First-principles data

MnSn (P6/mmm) was studied in r2SCAN meta-GGA, where its net moment equals 0.00 μB/atom.
CrTi<sub>3</sub>S<sub>8</sub> (R-3m) was studied in r2SCAN+rVV10 (remark: the magnetic order is undecided), where its net moment equals 0.00 μB/atom.
Within r2SCAN meta-GGA, rock-salt SnSe is found to have a net moment of 0.00 μB/atom.
Within r2SCAN+rVV10, U<sub>2</sub>Tc (Fmmm) is found to have a net moment of 0.00 μB/atom.